## Li7TaO6 in R3, +2.4% biaxial strain in the (0001) plane
PBEsol results
V/N: 9.4 Å3/atom

## TiS3 in P21/m
vdW-DF-C09 results
computed E_gap: 0.20 eV
measured: band gap = 1.3 eV

## BeZnSe2 (beryllium zinc selenide) in P3m1, under uniaxial strain of -1.5% in the [0001] direction
r2SCAN results
mean strain normal to the load axis: 0.323 %

## Sr-Mg compound SrMg5 in P6/mmm
PET-OMat-S (machine-learned potential) results
stiffness matrix element C44: 18.35 GPa
Hill-averaged Poisson ratio: 0.245
vL (polycrystal): 5.051 km s⁻¹
polycrystalline transverse sound velocity: 2.934 km s⁻¹
ΘD (elastic): 320.1 K

## half-Heusler MgCuSb in F-43m
r2SCAN results
remark: doubtful
electron-phonon interaction constant lambda: 0.112
conduction-electron mean free path at 300 K: 24.64 nm

## TaCoAl in Imma
r2SCAN results
density of electronic states g(E) within roughly 0.2 eV on either side of the Fermi level: 1.013 states/eV per atom

## V2Ta in P-3m1, on the lattice of V2W
LDA results
density of electronic states g(E) within roughly 0.2 eV on either side of the Fermi level: 1.453 states/eV per atom
Fermi velocity averaged over the Fermi surface: 3.152 10⁵ m/s

## orthorhombic LaGaO3 in Pnma, +1.5% shear strain between [001] and [010]
HSE06 results
lowest zone-centre optic mode frequency (negative when imaginary): 76.88 cm^-1